Crystal	Space group	Functional	Compression modulus [GPa]
BaCa3Se4	P4/mmm	r²SCAN+rVV10	48
SrY2GeN4	Cmcm	DFT-r2SCAN	136
Sr3Pt3Bi4	I-43d	r²SCAN+rVV10	63
HfSiO4	I41/amd	DFT-r2SCAN	237
Ca2Au2AsP	P-6m2	DFT-r2SCAN	73
CaPd7As2	I4/mmm	DFT-r2SCAN	130
NbCoRuZn	F-43m	DFT-r2SCAN	201
La5Cu3	P4/mmm	DFT-r2SCAN	41